Within r2SCAN+rVV10, m-HfO2 (space group P21/c) with substitutional Nb at 6.25% of cation sites and N at 3.12% of anion sites (zero pressure, one Hf30Nb2O62N2 SQS) is found to have a mean q_B(Nb) of 2.77 e, a mean q_B(Hf) of 2.72 e, a mean q_B(O) of -1.35 e and a mean q_B(N) of -1.62 e.

Within r2SCAN+rVV10, the tetragonal (P42/nmc) phase of ZrO2 with cation-site Nb on 6.25% of cation sites and anion-site N on 3.12% of anion sites (zero pressure, one Zr30Nb2O62N2 SQS) is found to have a mean q_B(Nb) of 2.73 e, a mean q_B(Zr) of 2.69 e, a mean q_B(O) of -1.34 e and a mean q_B(N) of -1.55 e.

Within r2SCAN+rVV10, the tetragonal P42/nmc phase of Hf0.5Zr0.5O2 with Nb substituting on 12.5% of the cation sublattice, charge-balanced by vacancies on 3.12% of the cation sites (zero pressure, one Zr14Hf13Nb4O64 SQS) (remark: the tetragonal cell is distorted, and is tetragonal only on average) is found to have a mean q_B(Nb) of 2.86 e, a mean q_B(Hf) of 2.75 e, a mean q_B(Zr) of 2.69 e and a mean q_B(O) of -1.32 e.

Within r2SCAN+rVV10, m-ZrO2 (space group P21/c) with substitutional Nb at 12.5% of cation sites and N at 6.25% of anion sites (zero pressure, one Zr28Nb4O60N4 SQS) is found to have a mean q_B(Nb) of 2.75 e, a mean q_B(Zr) of 2.67 e, a mean q_B(O) of -1.33 e and a mean q_B(N) of -1.56 e.

Pbcn-Hf0.5Zr0.5O2 containing 12.5 at.% Nb (cation basis) and 6.25 at.% N (anion basis) (zero pressure, one Hf14Zr14Nb4O60N4 SQS) was studied in r2SCAN+rVV10, where its mean q_B(Nb) equals 2.75 e, its mean q_B(Hf) equals 2.73 e, its mean q_B(Zr) equals 2.70 e, its mean q_B(O) equals -1.35 e and its mean q_B(N) equals -1.53 e.

Within r2SCAN+rVV10, Pbcn-HfO2 containing 12.5 at.% Nb (cation basis) and 6.25 at.% N (anion basis) (zero pressure, one Hf28Nb4O60N4 SQS) is found to have a mean q_B(Nb) of 2.74 e, a mean q_B(Hf) of 2.73 e, a mean q_B(O) of -1.36 e and a mean q_B(N) of -1.53 e.

the P21/c monoclinic phase of Hf0.5Zr0.5O2 with Ca dopants on 6.25% of cation sites and Nb co-dopants on 12.5% (zero pressure, one Hf13Zr13Nb4Ca2O64 SQS) was studied in r2SCAN+rVV10, where its mean q_B(Nb) equals 2.86 e, its mean q_B(Hf) equals 2.72 e, its mean q_B(Zr) equals 2.68 e, its mean q_B(Ca) equals 1.58 e and its mean q_B(O) equals -1.33 e.